With HSE06, we obtain for CH3OSCl (P21/c) a calculated least direct gap of 3.33 eV and a calculated band gap with spin-orbit coupling of 3.33 eV.